Calculated properties

compound; space group; theory; shear modulus of elasticity [GPa]; Young's modulus E [GPa]
Cd5 Ga5 N8 Zr16; R3m, No. 160; r2SCAN; 80; 200
NiP2; Pnma; r2SCAN; 63; 162
Sc2 Si2 Tc1; P4/mbm, No. 127; r2SCAN; 91; 224
Al1 Pd2 Sc1; I4/mmm, No. 139; r2SCAN; 48; 129
NaLi3Cd2In4S10; P21; r²SCAN+rVV10; 15; 40
MnCo4Al5; P4/m; r2SCAN; 91; 227
I1 Mg4 Sb1 Te2; I-42m, No. 121; r²SCAN+rVV10; 11; 29
Ca4 O5 V1; I4/m, No. 87; r²SCAN+U; 86; 209